Task: estimate the r2SCAN result for MgO/NiO/Pd(100) at −0.3% strain.
Answer: workfunction 3.16 eV, ΔE<sub>ord</sub> 49.7 meV and interfacial work of separation 1.32 J/m^2